First-principles data

crystal & method & result \\
\hline
Ba$_3$In$_2$O$_6$ (001) [I4/mmm]/InP (100) [F$\bar{4}$3m] interface & r2SCAN+rVV10 with HSE06 band edges & barrier height for holes going from Ba$_3$In$_2$O$_6$ to InP -1.60 eV; barrier height for electrons going from InP to Ba$_3$In$_2$O$_6$ -0.870 eV \\
Amm2 BaTiO3(010) on I4/mmm Bi2O2Se(103) & r2SCAN+rVV10 with HSE06 band edges & barrier height for holes going from BaTiO$_3$ to Bi$_2$O$_2$Se -1.73 eV; barrier height for electrons going from Bi$_2$O$_2$Se to BaTiO$_3$ 0.839 eV \\